Calculated properties

formula  symmetry  case  functional  remark  result
Zn4S2SeTe  #6  neutral missing Zn atom (v_Zn) (site 2 of 4), simulation box of 32 atoms  PBE  -  average outward relaxation of the first-neighbor shell around the defect -0.062 Å; largest displacement of a host atom 0.328 Å
Mg2GaAl3O8  #1  neutral missing O atom (v_O) (site 7 of 8), relative to the pure elements, supercell of 28 atoms  r2SCAN+D4  doubtful: it includes the strain energy of another functional's geometry  formation enthalpy 4.66 eV